- rhombohedral CsTlGe2I6 [#146]: the learned potential PET-MAD, at its own relaxed structure and not DFT's MLIP-relaxed volume 43.74 Å³/atom, formation energy (MLIP relaxation, no DFT) -0.697 eV atom⁻¹, energy above hull (E_hull) from relaxation with only a machine learning interatomic potential 22 meV/atom
- ZrZnGe [P63/mmc]: a learned potential, which relaxed it where DFT didn't MLIP-relaxed volume 17.10 Å³/atom, formation energy (MLIP relaxation, no DFT) -0.483 eV atom⁻¹, energy above hull (E_hull) from relaxation with only a machine learning interatomic potential 123 meV/atom
- hexagonal ScRh4Be6 intermetallic [#187]: a learned potential, which relaxed it where DFT didn't MLIP-relaxed volume 11.69 Å³/atom, formation energy (MLIP relaxation, no DFT) -0.352 eV atom⁻¹, energy above hull (E_hull) from relaxation with only a machine learning interatomic potential 316 meV/atom
- hexagonal Sc2OS [#194]: a learned potential, which relaxed it where DFT didn't MLIP-relaxed volume 13.90 Å³/atom, formation energy (MLIP relaxation, no DFT) -2.522 eV atom⁻¹, energy above hull (E_hull) from relaxation with only a machine learning interatomic potential 176 meV/atom
- tetragonal silver lanthanum sulfide (AgLaS) [#129]: the learned potential PET-MAD, at its own relaxed structure and not DFT's MLIP-relaxed volume 24.59 Å³/atom, formation energy (MLIP relaxation, no DFT) -1.437 eV atom⁻¹, energy above hull (E_hull) from relaxation with only a machine learning interatomic potential 175 meV/atom
- rhombohedral bismuth magnesium oxide (BiMgO3) [#146]: the learned potential PET-MAD, at its own relaxed structure and not DFT's MLIP-relaxed volume 12.59 Å³/atom, formation energy (MLIP relaxation, no DFT) -1.830 eV atom⁻¹, energy above hull (E_hull) from relaxation with only a machine learning interatomic potential 23 meV/atom
- YOsI [P-3m1]: a learned potential, which relaxed it where DFT didn't MLIP-relaxed volume 28.88 Å³/atom, formation energy (MLIP relaxation, no DFT) -0.853 eV atom⁻¹, energy above hull (E_hull) from relaxation with only a machine learning interatomic potential 62 meV/atom
- rhombohedral AgSn4Sb4P [#160]: a learned potential, which relaxed it where DFT didn't MLIP-relaxed volume 25.55 Å³/atom, formation energy (MLIP relaxation, no DFT) 0.054 eV atom⁻¹, energy above hull (E_hull) from relaxation with only a machine learning interatomic potential 90 meV/atom
- tetragonal potassium titanium nickel telluride (KTiNi5Te2) [#123]: a learned potential, which relaxed it where DFT didn't MLIP-relaxed volume 17.64 Å³/atom, formation energy (MLIP relaxation, no DFT) -0.450 eV atom⁻¹, energy above hull (E_hull) from relaxation with only a machine learning interatomic potential 43 meV/atom
- orthorhombic scandium niobium gallium silicide (Sc2Nb4GaSi3) [#38]: a learned potential, which relaxed it where DFT didn't MLIP-relaxed volume 16.70 Å³/atom, formation energy (MLIP relaxation, no DFT) -0.628 eV atom⁻¹, energy above hull (E_hull) from relaxation with only a machine learning interatomic potential 92 meV/atom
- orthorhombic cesium platinum silicide (CsPtSi) [#62]: a learned potential, which relaxed it where DFT didn't MLIP-relaxed volume 32.72 Å³/atom, formation energy (MLIP relaxation, no DFT) -0.313 eV atom⁻¹, energy above hull (E_hull) from relaxation with only a machine learning interatomic potential 125 meV/atom
- tetragonal potassium palladium hydride (K3Pd2H10) [#123]: a learned potential, which relaxed it where DFT didn't MLIP-relaxed volume 14.52 Å³/atom, formation energy (MLIP relaxation, no DFT) -0.105 eV atom⁻¹, energy above hull (E_hull) from relaxation with only a machine learning interatomic potential 117 meV/atom
- cubic nickel monoaluminide (NiAl) [#198]: a learned potential, which relaxed it where DFT didn't MLIP-relaxed volume 12.09 Å³/atom, formation energy (MLIP relaxation, no DFT) -0.646 eV atom⁻¹, energy above hull (E_hull) from relaxation with only a machine learning interatomic potential 25 meV/atom
- cubic lanthanum niobium nitride (La3NbN4) [#221]: a learned potential, which relaxed it where DFT didn't MLIP-relaxed volume 16.23 Å³/atom, formation energy (MLIP relaxation, no DFT) -1.059 eV atom⁻¹, energy above hull (E_hull) from relaxation with only a machine learning interatomic potential 347 meV/atom
- rhombohedral CsPt3Tl4 intermetallic [#166]: a learned potential, which relaxed it where DFT didn't MLIP-relaxed volume 29.80 Å³/atom, formation energy (MLIP relaxation, no DFT) -0.059 eV atom⁻¹, energy above hull (E_hull) from relaxation with only a machine learning interatomic potential 86 meV/atom
- orthorhombic calcium rhenium hydride (CaReH8) [#38]: a learned potential, which relaxed it where DFT didn't MLIP-relaxed volume 8.53 Å³/atom, formation energy (MLIP relaxation, no DFT) -0.079 eV atom⁻¹, energy above hull (E_hull) from relaxation with only a machine learning interatomic potential 127 meV/atom
- rhombohedral scandium zirconium molybdenum carbide (ScZr2MoC4) [#166]: a learned potential, which relaxed it where DFT didn't MLIP-relaxed volume 11.97 Å³/atom, formation energy (MLIP relaxation, no DFT) -0.628 eV atom⁻¹, energy above hull (E_hull) from relaxation with only a machine learning interatomic potential 130 meV/atom
- rhombohedral copper tungsten oxide (CuWO3) [#167]: a learned potential, which relaxed it where DFT didn't MLIP-relaxed volume 10.59 Å³/atom, formation energy (MLIP relaxation, no DFT) -1.583 eV atom⁻¹, energy above hull (E_hull) from relaxation with only a machine learning interatomic potential 188 meV/atom
- tetragonal Ba2Mg3Bi4 intermetallic [#99]: a learned potential, which relaxed it where DFT didn't MLIP-relaxed volume 32.22 Å³/atom, formation energy (MLIP relaxation, no DFT) -0.679 eV atom⁻¹, energy above hull (E_hull) from relaxation with only a machine learning interatomic potential 101 meV/atom
- orthorhombic beryllium thorium nitride (BeThN2) [#36]: the learned potential PET-MAD, at its own relaxed structure and not DFT's MLIP-relaxed volume 13.97 Å³/atom, formation energy (MLIP relaxation, no DFT) -1.596 eV atom⁻¹, energy above hull (E_hull) from relaxation with only a machine learning interatomic potential -3 meV/atom
- rhombohedral CsPt3PbBi3 intermetallic [#166]: a learned potential, which relaxed it where DFT didn't MLIP-relaxed volume 31.89 Å³/atom, formation energy (MLIP relaxation, no DFT) -0.168 eV atom⁻¹, energy above hull (E_hull) from relaxation with only a machine learning interatomic potential 81 meV/atom
- hexagonal calcium rhodium zinc hydride (CaRhZnH) [#187]: a learned potential, which relaxed it where DFT didn't MLIP-relaxed volume 15.25 Å³/atom, formation energy (MLIP relaxation, no DFT) -0.443 eV atom⁻¹, energy above hull (E_hull) from relaxation with only a machine learning interatomic potential 86 meV/atom
- RbPt4P3 [P4/mmm]: a learned potential, which relaxed it where DFT didn't MLIP-relaxed volume 18.98 Å³/atom, formation energy (MLIP relaxation, no DFT) -0.346 eV atom⁻¹, energy above hull (E_hull) from relaxation with only a machine learning interatomic potential 171 meV/atom
- orthorhombic CaMg4Sn intermetallic [#63]: a learned potential, which relaxed it where DFT didn't MLIP-relaxed volume 25.97 Å³/atom, formation energy (MLIP relaxation, no DFT) -0.185 eV atom⁻¹, energy above hull (E_hull) from relaxation with only a machine learning interatomic potential 130 meV/atom
- orthorhombic NaAuAl intermetallic [#63]: a learned potential, which relaxed it where DFT didn't MLIP-relaxed volume 20.87 Å³/atom, formation energy (MLIP relaxation, no DFT) -0.264 eV atom⁻¹, energy above hull (E_hull) from relaxation with only a machine learning interatomic potential 48 meV/atom
- orthorhombic yttrium technetium carbide (YTcC2) [#38]: a learned potential, which relaxed it where DFT didn't MLIP-relaxed volume 13.22 Å³/atom, formation energy (MLIP relaxation, no DFT) -0.165 eV atom⁻¹, energy above hull (E_hull) from relaxation with only a machine learning interatomic potential 198 meV/atom
- orthorhombic potassium sodium telluride (KNa2Te3) [#63]: a learned potential, which relaxed it where DFT didn't MLIP-relaxed volume 34.92 Å³/atom, formation energy (MLIP relaxation, no DFT) -0.850 eV atom⁻¹, energy above hull (E_hull) from relaxation with only a machine learning interatomic potential 52 meV/atom